BaO [F-43m] | DFT (r2SCAN) | V/N 26.0 Å^3/atom
barium thorium bromide BaThBr6 [C2/c] | r2SCAN+rVV10 | V/N 36.4 Å^3/atom
Pa2Rh6B [P-3m1] | DFT (r2SCAN) | V/N 15.4 Å^3/atom
FeLaSbO6 [P1] | DFT (r2SCAN) | V/N 13.2 Å^3/atom
NaV2F6 [Pmn21] | DFT (r2SCAN) | V/N 12.6 Å^3/atom
thorium beryllium carbide ThBe2C2 [P-3m1] | DFT (r2SCAN) | V/N 12.1 Å^3/atom
BiSiTe3 [R-3] | r2SCAN+D4 | V/N 34.0 Å^3/atom
Ba14Er5NbO24 [R-3] | hybrid DFT (HSE06) | V/N 18.0 Å^3/atom